| Crystal | Symmetry | System | Method | Remark | Result |
|---|---|---|---|---|---|
| ZrC | Fm-3m | Nb incorporated on the Zr sublattice | r²SCAN | not checked against measurements | Nb impurity formation energy, referenced to bulk Nb and bulk Zr 0.49 eV |
| an extra Ag atom in amorphous HfO2 | - | charge -1, Fermi level at mid-gap, mean over cells' lowest sites | HSE06 on r²SCAN geometries | not checked against measurements; a learned potential made the glass; an electronic state is unsure; the glass settled further in some cells | formation energy with μ_Ag set to the energy of an isolated Ag atom 1.30 eV |
| Nb4N3 | I4/mmm | vanadium incorporated on the Nb sublattice, most favorable crystallographically distinct site | optB86b-vdW on r²SCAN geometries | not checked against measurements | V impurity formation energy, referenced to bulk V and bulk Nb 0.28 eV |
| Ru2Al3 | I4/mmm | Ag incorporated on the Ru sublattice, element-rich limits at μ_i = μ_i(pure element) or where a vacancy formation energy reaches zero, other compounds neglected | r²SCAN | not checked against measurements | solution energy of Ag under Ru-rich conditions, relative to bulk Ag 1.60 eV; solution energy of Ag under Al-rich conditions, relative to bulk Ag -0.31 eV |
| interstitially incorporated Be in amorphous Ru80P20 | - | seeded in the largest open-volume sites and relaxed, site-averaged | r²SCAN | not checked against measurements; a learned potential made the glass | heat of solution relative to bulk Be -0.63 eV; solution energy at the transition state of the lowest-barrier hop (bulk Be reference) 0.50 eV |
| TiSi | Pnma | Y incorporated on the Ti sublattice | PBEsol on r²SCAN geometries | not checked against measurements | Y impurity formation energy, referenced to bulk Y and bulk Ti 1.11 eV |
| RuSi | Pm-3m | Sc on Si's site | optB86b-vdW on r²SCAN geometries | not checked against measurements | Sc impurity formation energy, referenced to bulk Sc and bulk Si -1.02 eV |
| Ni2Al3 | P-3m1 | Bi on Al's site, the lowest of the inequivalent sites, rich limits set by the pure elements or spontaneous vacancies, ignoring other compounds | r²SCAN | not checked against measurements | solution energy of Bi under Ni-rich conditions, relative to bulk Bi 1.00 eV; solution energy of Bi under Al-rich conditions, relative to bulk Bi 2.07 eV |
| Ta4N5 | I4/m | Rh incorporated on the Ta sublattice, element-rich limits at μ_i = μ_i(pure element) or where a vacancy formation energy reaches zero, other compounds neglected | RPBE on r²SCAN geometries | not checked against measurements | solution energy of Rh under Ta-rich conditions, relative to bulk Rh 4.36 eV; solution energy of Rh under N-rich conditions, relative to bulk Rh 2.59 eV |
| Mo2C | Pbcn | Na incorporated on the Mo sublattice, element-rich limits at μ_i = μ_i(pure element) or where a vacancy formation energy reaches zero, other compounds neglected | r²SCAN | not checked against measurements | solution energy of Na under Mo-rich conditions, relative to bulk Na 2.38 eV; solution energy of Na under C-rich conditions, relative to bulk Na 2.12 eV |
| NbAl3 | I4/mmm | Fe incorporated on the Nb sublattice, element-rich limits at μ_i = μ_i(pure element) or where a vacancy formation energy reaches zero, other compounds neglected | PBEsol on r²SCAN geometries | not checked against measurements | solution energy of Fe under Nb-rich conditions, relative to bulk Fe 1.46 eV; solution energy of Fe under Al-rich conditions, relative to bulk Fe -0.24 eV |
| interstitial Sb in amorphous SiBCN containing 8% H | - | in charge state +4, E_F = (E_VBM + E_CBM)/2, averaged over the most favourable site per cell | r²SCAN+rVV10 on r²SCAN geometries | not checked against measurements; the glass is a bond-switching model; the guest binds to a flaw of the glass in some cells; the glass settled further in some cells | heat of solution relative to bulk Sb 5.81 eV; formation energy with μ_Sb set to the energy of an isolated Sb atom 3.02 eV |
| Pd2Si | P-62m | interstitial Ru | RPBE on r²SCAN geometries | not checked against measurements; it pushes an atom of Pd off its site | heat of solution of Ru from bulk ruthenium 0.86 eV |
| an extra Na atom in amorphous Ni50Zr50 | - | relaxed from the largest voids, mean over sites | RPBE on r²SCAN geometries | not checked against measurements; a learned potential made the glass | heat of solution relative to bulk Na 2.10 eV |
| one excess Pt atom in hydrogenated a-SiN at 20 at.% H | - | in charge state +1, E_F = (E_VBM + E_CBM)/2, averaged over the most favourable site per cell | PBEsol on r²SCAN geometries | not checked against measurements; the glass is a bond-switching model; the glass settled further in some cells; charge or spin leaves the guest in some cells | heat of solution relative to bulk Pt 2.05 eV; formation energy with μ_Pt set to the energy of an isolated Pt atom -4.37 eV |
| TiSi2 | Cmcm | interstitial Al | r²SCAN | not checked against measurements; it pushes an atom of Si off its site | heat of solution of Al from bulk aluminum 4.23 eV |